Relaxed structures from a DFT study of Mn substituting for Al at the coincidence interface of NiAl(110) with Si-terminated 3C-SiC(111)

They can include metastable forms and reference structures, such as a clean host or a free molecule. Learned potentials proposed many of the starting structures, and made any amorphous part.

A periodic cell (Al59C56MnNi60Si56, net moment 4.2 μB), relaxed in r2SCAN with the first 48 atoms held:
232
Lattice="0 8.0993 0 -14.3177 0 0 -0.8607 0.5559 22.5271" pbc="T T T"
Ni -14.124 4.299 0.047
Ni -2.781 4.528 0.047
Al -9.763 6.338 0.011
Al -7.002 6.496 0.005
Ni -11.021 0.296 0.065
Ni -5.818 0.423 0.099
Ni -11.247 4.211 0.06
Ni -5.642 4.622 0.052
Ni -8.423 0.362 0.175
Si -0.983 2.911 19.941
Si -4.018 3.498 19.939
Si -2.995 0.574 19.981
Si -6.059 1.154 20.046
Si -12.248 2.318 19.992
Si -7.07 4.089 19.998
Si -10.185 4.643 19.998
Si -13.252 5.197 19.985
Si -1.98 5.768 19.963
Si -5.034 6.35 19.972
Si -8.126 6.944 19.963
Si -11.228 7.547 19.997
Si -14.271 8.115 19.969
Si -9.154 1.729 20.083
C -5.705 2.917 20.533
C -12.92 6.954 20.512
C -13.958 1.771 20.632
C -2.678 2.324 20.575
C -11.867 4.051 20.627
C -14.94 4.632 20.563
C -3.672 5.217 20.558
C -6.752 5.821 20.614
C -9.829 6.373 20.64
C -1.64 7.537 20.566
C -7.776 0.564 20.729
C -10.888 1.192 20.685
C -8.787 3.513 20.653
C -4.682 8.102 20.661
Ni -14.864 0.825 22.399
Ni -3.714 1.017 22.411
Al -13.605 2.851 22.443
Al -10.721 2.905 22.385
Al -2.242 3.004 22.447
Ni -9.293 4.966 22.406
Al -13.447 6.874 22.447
Al -7.948 3.015 22.503
Al -5.167 3.062 22.468
Al -2.092 6.977 22.46
Al -5.022 7.127 22.519
Al -1.29 0.371 1.844
Al -12.698 0.324 1.909
Al -4.188 0.417 1.947
Ni -14.191 2.365 1.927
Ni -5.651 2.447 1.944
Ni -2.788 2.421 1.887
Ni -14.113 6.416 1.866
Ni -11.243 6.391 1.934
Ni -2.707 6.464 1.938
Ni -11.274 2.323 1.974
Ni -8.47 2.378 1.977
Al -12.707 4.371 1.978
Al -9.84 4.381 1.992
Al -7.051 4.437 1.998
Al -1.293 4.417 1.959
Al -4.188 4.457 1.993
Ni -8.423 6.451 2.033
Ni -5.606 6.5 2.027
Al -9.847 0.342 2.094
Al -7.041 0.395 2.112
Ni -2.725 0.345 3.912
Ni -14.184 0.382 3.887
Al -1.331 2.379 3.95
Al -1.264 6.447 3.945
Ni -5.582 0.348 4.034
Ni -11.327 0.378 4.015
Al -12.755 2.377 3.972
Al -9.869 2.39 4.045
Al -4.173 2.391 4.006
Ni -14.175 4.398 3.966
Ni -11.307 4.389 3.993
Ni -8.449 4.415 4.025
Ni -5.602 4.433 4.002
Ni -2.734 4.43 3.984
Al -12.739 6.435 3.975
Al -4.152 6.447 4.001
Ni -8.45 0.363 4.114
Al -7.014 2.4 4.059
Al -9.892 6.424 4.052
Al -7.029 6.434 4.07
Al -1.299 0.361 5.944
Al -12.796 0.362 5.986
Al -4.138 0.358 6.005
Ni -14.217 2.398 5.98
Ni -11.349 2.385 6.024
Al -12.759 4.42 5.999
Al -4.175 4.393 6.009
Al -1.295 4.408 5.961
Ni -14.189 6.422 6.017
Ni -2.707 6.418 5.998
Al -9.913 0.363 6.059
Al -6.995 0.358 6.081
Ni -8.441 2.369 6.106
Ni -5.577 2.362 6.125
Ni -2.736 2.398 6.058
Al -9.897 4.413 6.054
Al -7.024 4.395 6.076
Ni -8.463 6.447 6.101
Ni -5.584 6.42 6.055
Ni -11.354 6.451 6.068
Ni -2.703 0.282 7.982
Ni -14.236 0.416 7.998
Ni -11.383 0.409 8.018
Ni -8.458 0.356 8.041
Al -12.829 2.406 8.009
Ni -14.236 4.397 7.989
Ni -2.699 4.444 7.951
Al -4.115 6.408 8.03
Ni -5.527 0.321 8.069
Al -9.94 2.395 8.07
Al -1.356 2.38 8.069
Ni -11.394 4.414 8.061
Ni -8.473 4.389 8.115
Ni -5.558 4.378 8.092
Al -9.94 6.439 8.095
Al -7.008 6.434 8.111
Al -1.25 6.441 8.058
Al -12.8 6.464 8.094
Al -6.995 2.346 8.196
Al -4.108 2.357 8.152
Al -12.81 0.403 10.009
Al -9.928 0.363 10.034
Al -1.321 0.363 10.027
Ni -11.525 2.406 10.029
Al -9.964 4.433 10.047
Al -4.088 4.392 10.023
Al -1.33 4.392 10.014
Al -12.825 4.458 10.013
Ni -5.446 6.399 10.034
Al -4.122 0.312 10.07
Ni -8.63 2.323 10.095
Ni -14.31 2.452 10.066
Al -7.028 4.429 10.066
Ni -2.616 6.353 10.064
Ni -8.465 6.457 10.06
Mn -7.042 0.341 10.208
Ni -11.369 6.575 10.166
Ni -5.462 2.346 10.267
Ni -14.161 6.512 10.314
Ni -2.716 2.306 10.839
Si -12.186 2.292 12.314
Si -2.047 5.79 12.34
Si -5.115 6.343 12.333
Si -6.043 1.167 12.424
Si -9.123 1.736 12.367
Si -0.922 2.859 12.374
Si -13.281 5.234 12.427
Si -8.148 6.874 12.367
Si -11.191 7.436 12.408
Si -14.251 7.999 12.419
Si -3.004 0.543 12.484
Si -4.08 3.434 12.485
Si -7.129 4.022 12.498
Si -10.189 4.622 12.488
C -7.769 0.55 13.008
C -10.833 1.121 13.006
C -13.895 1.685 13.001
C -11.908 4.034 13.048
C -0.664 4.617 13.02
C -3.731 5.197 13.028
C -2.659 2.304 13.051
C -5.755 2.877 13.126
C -8.824 3.449 13.108
C -6.776 5.772 13.089
C -9.824 6.347 13.117
C -12.881 6.923 13.123
C -1.649 7.494 13.07
C -4.712 8.074 13.052
Si -7.78 0.56 14.936
Si -10.847 1.139 14.924
Si -13.915 1.712 14.919
Si -11.891 4.033 14.948
Si -0.645 4.614 14.925
Si -3.714 5.196 14.933
Si -4.72 8.079 14.949
Si -2.672 2.304 14.958
Si -5.751 2.877 15.003
Si -8.818 3.452 14.989
Si -6.77 5.775 14.963
Si -9.827 6.353 14.981
Si -12.891 6.924 14.985
Si -1.651 7.499 14.956
C -1.306 1.15 15.55
C -13.594 3.457 15.548
C -2.34 4.048 15.547
C -12.547 0.576 15.571
C -4.373 1.721 15.577
C -7.451 2.295 15.607
C -10.522 2.877 15.589
C -5.403 4.627 15.585
C -8.465 5.199 15.601
C -11.528 5.771 15.596
C -14.602 6.35 15.57
C -3.355 6.932 15.564
C -6.419 7.519 15.576
C -9.48 8.104 15.582
Si -1.315 1.156 17.445
Si -13.59 3.47 17.447
Si -2.336 4.056 17.439
Si -12.561 0.58 17.463
Si -4.38 1.728 17.475
Si -7.447 2.303 17.509
Si -10.518 2.884 17.493
Si -5.399 4.63 17.468
Si -8.465 5.198 17.481
Si -11.535 5.775 17.481
Si -14.602 6.358 17.462
Si -3.352 6.94 17.458
Si -6.418 7.526 17.469
Si -9.489 8.11 17.479
C -3.013 0.582 18.081
C -6.082 1.149 18.126
C -12.228 2.318 18.101
C -0.974 2.898 18.054
C -4.027 3.478 18.053
C -7.099 4.058 18.101
C -10.164 4.627 18.109
C -13.234 5.199 18.077
C -1.985 5.793 18.063
C -5.054 6.379 18.082
C -8.123 6.954 18.091
C -11.184 7.531 18.1
C -14.266 8.117 18.07
C -9.15 1.737 18.159

A periodic cell (Al59C56MnNi60Si56, net moment 4.5 μB), relaxed in r2SCAN with the first 48 atoms held:
232
Lattice="0 8.0993 0 -14.3177 0 0 -0.8607 0.5559 22.5271" pbc="T T T"
Ni -14.124 4.299 0.047
Ni -2.781 4.528 0.047
Al -9.763 6.338 0.011
Al -7.002 6.496 0.005
Ni -11.021 0.296 0.065
Ni -5.818 0.423 0.099
Ni -11.247 4.211 0.06
Ni -5.642 4.622 0.052
Ni -8.423 0.362 0.175
Si -0.983 2.911 19.941
Si -4.018 3.498 19.939
Si -2.995 0.574 19.981
Si -6.059 1.154 20.046
Si -12.248 2.318 19.992
Si -7.07 4.089 19.998
Si -10.185 4.643 19.998
Si -13.252 5.197 19.985
Si -1.98 5.768 19.963
Si -5.034 6.35 19.972
Si -8.126 6.944 19.963
Si -11.228 7.547 19.997
Si -14.271 8.115 19.969
Si -9.154 1.729 20.083
C -5.705 2.917 20.533
C -12.92 6.954 20.512
C -13.958 1.771 20.632
C -2.678 2.324 20.575
C -11.867 4.051 20.627
C -14.94 4.632 20.563
C -3.672 5.217 20.558
C -6.752 5.821 20.614
C -9.829 6.373 20.64
C -1.64 7.537 20.566
C -7.776 0.564 20.729
C -10.888 1.192 20.685
C -8.787 3.513 20.653
C -4.682 8.102 20.661
Ni -14.864 0.825 22.399
Ni -3.714 1.017 22.411
Al -13.605 2.851 22.443
Al -10.721 2.905 22.385
Al -2.242 3.004 22.447
Ni -9.293 4.966 22.406
Al -13.447 6.874 22.447
Al -7.948 3.015 22.503
Al -5.167 3.062 22.468
Al -2.092 6.977 22.46
Al -5.022 7.127 22.519
Al -1.281 0.372 1.843
Al -12.693 0.325 1.91
Al -4.185 0.418 1.945
Ni -14.182 2.366 1.928
Ni -5.651 2.447 1.941
Ni -2.783 2.422 1.886
Ni -14.106 6.417 1.866
Ni -11.241 6.391 1.935
Ni -2.7 6.464 1.936
Ni -11.272 2.323 1.973
Ni -8.471 2.381 1.975
Al -12.702 4.372 1.98
Al -9.841 4.382 1.993
Al -7.051 4.438 1.997
Al -1.286 4.418 1.958
Al -4.185 4.458 1.991
Ni -8.425 6.453 2.035
Ni -5.606 6.501 2.027
Al -9.847 0.343 2.095
Al -7.042 0.397 2.112
Ni -2.711 0.349 3.901
Ni -14.168 0.385 3.891
Al -1.318 2.382 3.948
Al -1.251 6.45 3.941
Ni -11.321 0.379 4.018
Ni -5.579 0.35 4.029
Al -12.741 2.381 3.98
Al -9.867 2.392 4.049
Al -4.164 2.394 3.993
Ni -14.161 4.4 3.969
Ni -11.301 4.393 4.001
Ni -8.452 4.417 4.023
Ni -5.6 4.438 3.996
Ni -2.72 4.432 3.979
Al -12.728 6.437 3.983
Al -4.141 6.451 3.991
Ni -8.453 0.361 4.115
Al -7.017 2.402 4.054
Al -9.892 6.427 4.058
Al -7.03 6.437 4.068
Al -1.282 0.364 5.936
Al -12.778 0.367 5.996
Al -4.12 0.362 5.986
Ni -14.201 2.401 5.983
Ni -11.328 2.398 6.043
Ni -2.725 2.402 6.047
Al -12.746 4.425 6.012
Al -4.162 4.397 5.993
Al -1.284 4.409 5.959
Ni -14.18 6.425 6.018
Ni -5.568 6.432 6.038
Ni -2.691 6.419 5.99
Al -9.906 0.369 6.071
Al -6.994 0.364 6.075
Ni -8.449 2.37 6.112
Ni -5.561 2.366 6.09
Al -9.889 4.417 6.07
Al -7.017 4.398 6.061
Ni -8.466 6.446 6.105
Ni -11.336 6.455 6.095
Ni -2.701 4.435 7.95
Ni -5.506 0.314 8.045
Ni -2.682 0.28 7.955
Ni -14.223 0.415 8.003
Ni -11.374 0.409 8.03
Al -12.818 2.41 8.016
Ni -14.239 4.394 7.989
Al -4.098 6.41 8.017
Ni -8.435 0.368 8.057
Al -9.911 2.386 8.133
Al -6.967 2.377 8.135
Al -4.105 2.35 8.137
Al -1.35 2.376 8.061
Ni -11.369 4.427 8.089
Ni -8.455 4.41 8.112
Ni -5.529 4.393 8.062
Al -6.981 6.423 8.07
Al -1.247 6.436 8.057
Al -12.799 6.46 8.096
Al -9.918 6.472 8.144
Al -4.078 0.304 10.036
Al -12.793 0.387 10.013
Al -1.318 0.363 10.02
Ni -11.547 2.415 10.039
Al -4.1 4.367 10.017
Al -1.341 4.382 10.011
Al -12.835 4.451 10.017
Ni -5.438 6.405 10.021
Al -6.987 0.334 10.067
Ni -14.319 2.446 10.068
Ni -8.465 2.374 10.109
Al -9.918 4.436 10.065
Al -6.987 4.443 10.053
Ni -2.626 6.344 10.062
Ni -8.373 6.507 10.062
Mn -9.932 0.405 10.182
Ni -11.388 6.512 10.154
Ni -5.514 2.269 10.258
Ni -14.185 6.508 10.306
Ni -2.746 2.301 10.844
Si -12.194 2.295 12.316
Si -2.054 5.788 12.337
Si -5.122 6.34 12.329
Si -6.074 1.16 12.432
Si -9.113 1.741 12.375
Si -0.932 2.858 12.37
Si -13.287 5.233 12.427
Si -8.164 6.891 12.372
Si -11.198 7.431 12.405
Si -14.26 7.999 12.415
Si -3.02 0.541 12.481
Si -4.093 3.434 12.486
Si -7.144 4.02 12.496
Si -10.198 4.62 12.496
C -7.78 0.551 13.045
C -10.838 1.122 12.998
C -13.904 1.684 12.999
C -2.67 2.302 13.048
C -0.671 4.616 13.018
C -3.739 5.196 13.028
C -4.728 8.073 13.046
C -5.77 2.876 13.124
C -8.832 3.452 13.12
C -11.916 4.033 13.053
C -6.787 5.775 13.079
C -9.835 6.345 13.123
C -12.889 6.923 13.118
C -1.659 7.494 13.065
Si -7.79 0.561 14.949
Si -10.85 1.137 14.926
Si -13.921 1.712 14.917
Si -0.651 4.613 14.923
Si -3.721 5.196 14.932
Si -4.73 8.078 14.946
Si -2.68 2.303 14.956
Si -5.761 2.876 15.003
Si -8.824 3.453 14.996
Si -11.898 4.032 14.951
Si -6.778 5.777 14.959
Si -9.834 6.352 14.987
Si -12.896 6.924 14.982
Si -1.658 7.499 14.953
C -1.313 1.149 15.547
C -13.6 3.456 15.549
C -2.346 4.048 15.546
C -12.553 0.575 15.568
C -4.381 1.721 15.575
C -7.458 2.297 15.616
C -10.529 2.876 15.59
C -5.41 4.628 15.582
C -8.47 5.201 15.604
C -11.536 5.77 15.598
C -14.608 6.35 15.567
C -3.361 6.933 15.562
C -6.425 7.517 15.581
C -9.489 8.102 15.589
Si -1.319 1.155 17.444
Si -13.595 3.469 17.447
Si -2.339 4.055 17.438
Si -12.564 0.58 17.463
Si -4.384 1.728 17.473
Si -7.45 2.305 17.513
Si -10.521 2.883 17.494
Si -5.403 4.631 17.467
Si -8.468 5.2 17.483
Si -11.54 5.775 17.482
Si -14.606 6.358 17.461
Si -3.356 6.94 17.456
Si -6.421 7.525 17.471
Si -9.495 8.11 17.483
C -3.016 0.582 18.081
C -6.084 1.148 18.127
C -12.231 2.318 18.101
C -0.978 2.898 18.054
C -4.03 3.478 18.052
C -7.102 4.059 18.103
C -10.167 4.628 18.109
C -13.238 5.199 18.077
C -1.988 5.793 18.062
C -5.056 6.378 18.083
C -8.127 6.955 18.093
C -11.188 7.53 18.102
C -14.27 8.117 18.068
C -9.154 1.737 18.161

A periodic cell (Al59C56MnNi60Si56, net moment 4.2 μB), relaxed in r2SCAN with the first 48 atoms held:
232
Lattice="0 8.0993 0 -14.3177 0 0 -0.8607 0.5559 22.5271" pbc="T T T"
Ni -14.124 4.299 0.047
Ni -2.781 4.528 0.047
Al -9.763 6.338 0.011
Al -7.002 6.496 0.005
Ni -11.021 0.296 0.065
Ni -5.818 0.423 0.099
Ni -11.247 4.211 0.06
Ni -5.642 4.622 0.052
Ni -8.423 0.362 0.175
Si -0.983 2.911 19.941
Si -4.018 3.498 19.939
Si -2.995 0.574 19.981
Si -6.059 1.154 20.046
Si -12.248 2.318 19.992
Si -7.07 4.089 19.998
Si -10.185 4.643 19.998
Si -13.252 5.197 19.985
Si -1.98 5.768 19.963
Si -5.034 6.35 19.972
Si -8.126 6.944 19.963
Si -11.228 7.547 19.997
Si -14.271 8.115 19.969
Si -9.154 1.729 20.083
C -5.705 2.917 20.533
C -12.92 6.954 20.512
C -13.958 1.771 20.632
C -2.678 2.324 20.575
C -11.867 4.051 20.627
C -14.94 4.632 20.563
C -3.672 5.217 20.558
C -6.752 5.821 20.614
C -9.829 6.373 20.64
C -1.64 7.537 20.566
C -7.776 0.564 20.729
C -10.888 1.192 20.685
C -8.787 3.513 20.653
C -4.682 8.102 20.661
Ni -14.864 0.825 22.399
Ni -3.714 1.017 22.411
Al -13.605 2.851 22.443
Al -10.721 2.905 22.385
Al -2.242 3.004 22.447
Ni -9.293 4.966 22.406
Al -13.447 6.874 22.447
Al -7.948 3.015 22.503
Al -5.167 3.062 22.468
Al -2.092 6.977 22.46
Al -5.022 7.127 22.519
Al -1.279 0.376 1.842
Al -12.691 0.329 1.909
Al -4.18 0.421 1.943
Ni -14.182 2.369 1.927
Ni -5.645 2.449 1.943
Ni -2.779 2.425 1.886
Ni -14.105 6.421 1.865
Ni -11.239 6.394 1.933
Ni -2.697 6.468 1.935
Ni -11.271 2.327 1.974
Ni -8.465 2.382 1.978
Al -12.701 4.376 1.979
Al -9.838 4.385 1.99
Al -7.045 4.441 1.995
Al -1.284 4.422 1.959
Al -4.179 4.462 1.992
Ni -8.42 6.454 2.031
Ni -5.6 6.502 2.026
Al -9.844 0.347 2.094
Al -7.036 0.399 2.11
Ni -14.168 0.396 3.887
Ni -2.704 0.359 3.9
Al -1.245 6.46 3.942
Ni -11.317 0.392 4.017
Ni -5.565 0.361 4.024
Al -12.74 2.391 3.977
Al -9.861 2.402 4.044
Al -4.153 2.405 3.997
Al -1.313 2.394 3.952
Ni -14.158 4.411 3.971
Ni -11.298 4.403 3.996
Ni -8.442 4.427 4.016
Ni -5.59 4.447 3.998
Ni -2.711 4.444 3.985
Al -12.726 6.448 3.978
Al -9.884 6.437 4.049
Al -4.132 6.461 3.992
Ni -8.443 0.374 4.11
Al -7.006 2.411 4.054
Al -7.018 6.45 4.064
Al -1.273 0.38 5.937
Al -12.775 0.383 5.991
Al -4.11 0.38 5.988
Ni -14.192 2.42 5.986
Ni -11.324 2.407 6.036
Al -12.737 4.44 6.013
Al -4.148 4.417 5.995
Al -1.273 4.427 5.969
Ni -14.167 6.441 6.024
Ni -2.679 6.436 5.993
Ni -5.557 6.45 6.037
Al -9.895 0.386 6.06
Al -6.974 0.382 6.071
Ni -8.428 2.388 6.104
Ni -5.55 2.393 6.096
Ni -2.714 2.421 6.057
Al -9.881 4.435 6.051
Al -7.008 4.419 6.059
Ni -11.332 6.474 6.074
Ni -8.452 6.474 6.088
Ni -5.494 0.339 8.045
Ni -2.665 0.296 7.957
Ni -14.212 0.437 8
Ni -11.359 0.435 8.022
Ni -8.42 0.388 8.044
Al -12.799 2.432 8.02
Ni -14.217 4.414 8.003
Ni -5.517 4.413 8.043
Ni -2.693 4.453 7.962
Al -4.088 6.429 8.02
Al -9.901 2.421 8.089
Al -4.094 2.369 8.145
Al -1.335 2.398 8.069
Ni -11.347 4.44 8.082
Ni -8.459 4.426 8.085
Al -6.977 6.429 8.079
Al -12.775 6.482 8.1
Al -9.907 6.474 8.101
Al -1.229 6.451 8.064
Al -6.965 2.406 8.161
Al -4.055 0.32 10.032
Al -12.787 0.423 10.012
Al -1.294 0.375 10.024
Ni -11.487 2.424 10.041
Al -4.111 4.388 10.027
Al -1.324 4.4 10.022
Al -12.787 4.479 10.023
Ni -5.43 6.432 10.025
Al -9.901 0.401 10.051
Al -6.962 0.352 10.055
Ni -8.536 2.329 10.114
Ni -14.285 2.469 10.062
Mn -6.99 4.442 10.114
Al -9.884 4.473 10.068
Ni -2.61 6.357 10.065
Ni -8.401 6.555 10.056
Ni -11.337 6.608 10.159
Ni -5.505 2.287 10.259
Ni -14.137 6.525 10.31
Ni -2.733 2.309 10.846
Si -12.198 2.288 12.322
Si -2.064 5.785 12.341
Si -5.128 6.332 12.334
Si -6.086 1.158 12.432
Si -9.138 1.73 12.387
Si -0.937 2.856 12.375
Si -13.296 5.231 12.432
Si -8.167 6.879 12.371
Si -11.203 7.433 12.412
Si -14.267 7.995 12.419
Si -3.025 0.537 12.479
Si -4.107 3.429 12.482
Si -7.159 4.005 12.481
Si -10.204 4.614 12.498
C -7.793 0.544 13.038
C -10.851 1.116 13.018
C -13.91 1.681 13.002
C -2.679 2.299 13.046
C -0.679 4.614 13.021
C -3.747 5.19 13.028
C -4.737 8.068 13.043
C -5.78 2.869 13.128
C -8.846 3.441 13.125
C -11.924 4.031 13.052
C -6.793 5.765 13.076
C -9.839 6.341 13.121
C -12.896 6.92 13.124
C -1.666 7.49 13.068
Si -7.798 0.557 14.946
Si -10.861 1.135 14.933
Si -13.927 1.709 14.92
Si -0.658 4.611 14.925
Si -3.727 5.192 14.932
Si -4.736 8.075 14.945
Si -2.687 2.301 14.954
Si -5.768 2.872 15.004
Si -8.832 3.447 14.998
Si -11.904 4.03 14.953
Si -6.784 5.77 14.958
Si -9.839 6.349 14.985
Si -12.903 6.922 14.986
Si -1.664 7.496 14.955
C -1.319 1.147 15.548
C -2.352 4.045 15.546
C -12.561 0.572 15.574
C -4.387 1.717 15.575
C -7.465 2.292 15.617
C -10.537 2.873 15.596
C -13.606 3.454 15.55
C -5.416 4.623 15.583
C -8.476 5.196 15.603
C -11.54 5.768 15.599
C -14.614 6.348 15.57
C -3.368 6.929 15.562
C -6.432 7.513 15.578
C -9.496 8.099 15.591
Si -1.323 1.154 17.445
Si -13.598 3.468 17.448
Si -2.343 4.053 17.438
Si -12.569 0.578 17.466
Si -4.387 1.725 17.473
Si -7.454 2.302 17.513
Si -10.526 2.882 17.497
Si -5.407 4.628 17.467
Si -8.471 5.197 17.483
Si -11.543 5.773 17.483
Si -14.61 6.356 17.462
Si -3.36 6.938 17.456
Si -6.425 7.523 17.469
Si -9.498 8.108 17.483
C -3.02 0.58 18.081
C -6.087 1.146 18.127
C -12.235 2.317 18.103
C -0.981 2.896 18.054
C -4.033 3.476 18.052
C -7.105 4.056 18.103
C -10.17 4.626 18.11
C -13.241 5.198 18.078
C -1.992 5.791 18.062
C -5.06 6.377 18.083
C -8.129 6.953 18.093
C -11.192 7.529 18.103
C -14.274 8.115 18.07
C -9.157 1.735 18.162

A periodic cell (Al59C56MnNi60Si56, net moment 4.3 μB), relaxed in r2SCAN with the first 48 atoms held:
232
Lattice="0 8.0993 0 -14.3177 0 0 -0.8607 0.5559 22.5271" pbc="T T T"
Ni -14.124 4.299 0.047
Ni -2.781 4.528 0.047
Al -9.763 6.338 0.011
Al -7.002 6.496 0.005
Ni -11.021 0.296 0.065
Ni -5.818 0.423 0.099
Ni -11.247 4.211 0.06
Ni -5.642 4.622 0.052
Ni -8.423 0.362 0.175
Si -0.983 2.911 19.941
Si -4.018 3.498 19.939
Si -2.995 0.574 19.981
Si -6.059 1.154 20.046
Si -12.248 2.318 19.992
Si -7.07 4.089 19.998
Si -10.185 4.643 19.998
Si -13.252 5.197 19.985
Si -1.98 5.768 19.963
Si -5.034 6.35 19.972
Si -8.126 6.944 19.963
Si -11.228 7.547 19.997
Si -14.271 8.115 19.969
Si -9.154 1.729 20.083
C -5.705 2.917 20.533
C -12.92 6.954 20.512
C -13.958 1.771 20.632
C -2.678 2.324 20.575
C -11.867 4.051 20.627
C -14.94 4.632 20.563
C -3.672 5.217 20.558
C -6.752 5.821 20.614
C -9.829 6.373 20.64
C -1.64 7.537 20.566
C -7.776 0.564 20.729
C -10.888 1.192 20.685
C -8.787 3.513 20.653
C -4.682 8.102 20.661
Ni -14.864 0.825 22.399
Ni -3.714 1.017 22.411
Al -13.605 2.851 22.443
Al -10.721 2.905 22.385
Al -2.242 3.004 22.447
Ni -9.293 4.966 22.406
Al -13.447 6.874 22.447
Al -7.948 3.015 22.503
Al -5.167 3.062 22.468
Al -2.092 6.977 22.46
Al -5.022 7.127 22.519
Al -1.282 0.373 1.842
Al -12.692 0.325 1.906
Al -4.181 0.418 1.946
Ni -14.182 2.365 1.926
Ni -5.645 2.447 1.943
Ni -2.781 2.424 1.889
Ni -14.106 6.417 1.865
Ni -11.24 6.391 1.933
Ni -2.698 6.465 1.931
Ni -11.27 2.324 1.972
Ni -8.466 2.379 1.974
Al -12.701 4.372 1.977
Al -9.836 4.382 1.988
Al -7.044 4.437 1.997
Al -1.286 4.418 1.958
Al -4.181 4.457 1.994
Ni -8.419 6.452 2.032
Ni -5.599 6.5 2.022
Al -9.844 0.342 2.091
Al -7.035 0.396 2.111
Ni -2.705 0.349 3.907
Ni -14.164 0.384 3.883
Al -1.243 6.448 3.937
Ni -5.568 0.349 4.029
Ni -11.319 0.379 4.012
Al -12.739 2.378 3.974
Al -9.862 2.39 4.041
Al -4.156 2.393 4.002
Al -1.312 2.381 3.95
Ni -14.156 4.398 3.968
Ni -11.298 4.39 3.992
Ni -8.446 4.414 4.014
Ni -5.589 4.435 4.006
Ni -2.714 4.428 3.987
Al -12.725 6.435 3.978
Al -9.886 6.424 4.049
Al -4.133 6.448 3.99
Ni -8.447 0.361 4.107
Al -7.007 2.401 4.051
Al -7.021 6.434 4.06
Al -1.266 0.365 5.934
Al -4.112 0.347 5.999
Al -12.772 0.362 5.991
Ni -14.186 2.4 5.983
Ni -11.326 2.388 6.032
Al -12.736 4.422 6.009
Al -4.153 4.408 6.017
Al -1.27 4.403 5.964
Ni -14.168 6.421 6.023
Ni -5.571 6.428 6.026
Ni -2.66 6.417 5.968
Al -9.901 0.363 6.058
Al -6.982 0.363 6.063
Ni -8.438 2.362 6.093
Ni -5.553 2.367 6.095
Ni -2.715 2.395 6.055
Al -9.88 4.416 6.055
Al -7.014 4.394 6.059
Ni -11.334 6.451 6.076
Ni -8.453 6.451 6.091
Ni -5.518 0.339 8.041
Ni -2.655 0.302 7.954
Ni -14.208 0.413 8.003
Ni -11.356 0.415 8.028
Ni -8.427 0.362 8.04
Al -12.799 2.409 8.019
Ni -14.213 4.396 7.999
Ni -2.673 4.412 7.957
Mn -4.09 6.406 8.025
Al -4.093 2.35 8.142
Al -9.904 2.4 8.086
Al -6.981 2.369 8.143
Al -1.327 2.377 8.07
Ni -11.355 4.417 8.076
Ni -8.45 4.401 8.11
Ni -5.555 4.357 8.082
Al -9.906 6.448 8.105
Al -6.966 6.416 8.071
Al -1.248 6.434 8.063
Al -12.777 6.464 8.101
Al -4.065 0.286 10.019
Al -12.783 0.402 10.016
Al -1.295 0.356 10.028
Ni -11.491 2.408 10.039
Al -4.093 4.377 10.011
Al -1.314 4.381 10.023
Al -12.792 4.46 10.022
Ni -5.458 6.4 10.044
Al -6.969 0.331 10.059
Al -9.894 0.376 10.051
Ni -8.544 2.307 10.109
Ni -14.283 2.449 10.073
Al -9.91 4.449 10.06
Al -7.009 4.426 10.065
Ni -2.597 6.332 10.089
Ni -8.39 6.524 10.063
Ni -11.334 6.587 10.168
Ni -5.504 2.265 10.251
Ni -14.135 6.504 10.313
Ni -2.737 2.291 10.836
Si -12.198 2.291 12.322
Si -2.061 5.786 12.346
Si -5.131 6.337 12.34
Si -6.082 1.16 12.429
Si -9.136 1.732 12.383
Si -0.936 2.856 12.376
Si -13.296 5.234 12.431
Si -8.167 6.886 12.378
Si -11.203 7.437 12.415
Si -14.265 7.999 12.423
Si -3.024 0.538 12.478
Si -4.098 3.431 12.479
Si -7.151 4.023 12.499
Si -10.204 4.622 12.494
C -7.79 0.55 13.04
C -10.849 1.121 13.017
C -13.909 1.684 13.005
C -2.676 2.3 13.047
C -0.678 4.614 13.023
C -3.746 5.193 13.03
C -4.735 8.073 13.046
C -5.777 2.875 13.121
C -8.842 3.449 13.117
C -11.923 4.034 13.051
C -6.794 5.774 13.09
C -9.84 6.346 13.124
C -12.895 6.922 13.126
C -1.664 7.493 13.071
Si -7.797 0.561 14.947
Si -10.86 1.138 14.932
Si -13.926 1.711 14.922
Si -0.657 4.613 14.927
Si -3.726 5.194 14.934
Si -4.735 8.078 14.947
Si -2.685 2.302 14.955
Si -5.767 2.876 15.001
Si -8.831 3.452 14.995
Si -11.903 4.033 14.951
Si -6.784 5.776 14.964
Si -9.84 6.353 14.987
Si -12.903 6.924 14.988
Si -1.663 7.499 14.957
C -1.318 1.149 15.55
C -2.351 4.046 15.547
C -12.56 0.575 15.575
C -4.386 1.721 15.574
C -7.464 2.296 15.614
C -10.535 2.877 15.594
C -13.605 3.456 15.551
C -5.415 4.626 15.584
C -8.477 5.199 15.606
C -11.54 5.77 15.6
C -14.613 6.349 15.571
C -3.367 6.932 15.563
C -6.431 7.518 15.581
C -9.495 8.102 15.591
Si -1.322 1.155 17.446
Si -13.597 3.47 17.448
Si -2.343 4.055 17.439
Si -12.568 0.579 17.466
Si -4.387 1.727 17.474
Si -7.454 2.304 17.512
Si -10.525 2.884 17.495
Si -5.406 4.63 17.468
Si -8.471 5.199 17.484
Si -11.543 5.775 17.483
Si -14.609 6.357 17.463
Si -3.359 6.94 17.457
Si -6.424 7.525 17.471
Si -9.498 8.11 17.483
C -3.019 0.582 18.081
C -6.087 1.149 18.127
C -12.234 2.318 18.103
C -0.981 2.898 18.055
C -4.033 3.478 18.053
C -7.105 4.058 18.103
C -10.17 4.628 18.111
C -13.241 5.199 18.078
C -1.991 5.792 18.063
C -5.059 6.378 18.083
C -8.129 6.954 18.093
C -11.191 7.53 18.103
C -14.273 8.116 18.07
C -9.156 1.737 18.162
